DFT results

We ran DFT (PBE) on a 2D sheet of GeO and found that its electron affinity is 2.8 eV. When a sheet of MoS2 (+2.4% biaxial strain in its plane) is calculated with DFT (PBE), the electron affinity is 4.6 eV. We ran DFT (PBE) on a 2D sheet of TlGaS₂ (lattice parameters set to TlGaSe₂ values) (remark: doubtful) and found that its electron affinity is 4.9 eV. When a 2D sheet of Bi₂Se₃ is calculated with HSE06@PBE, the electron affinity is 4.8 eV. We ran RPBE on a 2D sheet of InTe (lattice parameters set to InSe values) and found that its electron affinity is 3.4 eV. We ran HSE06+D3(BJ) on a sheet of CuTe2Cl (+1.2% biaxial strain in its plane) and found that its electron affinity is 4.0 eV. When a 2D sheet of BiSBr is calculated with PW91, the electron affinity is 5.1 eV. When a 2D sheet of ordered Hf₀.₅Zr₀.₅S₂ (ε_xx = +2.4%, other strain components zero, x ∥ shortest lattice vector) is calculated with DFT (PBEsol), the electron affinity is 5.3 eV.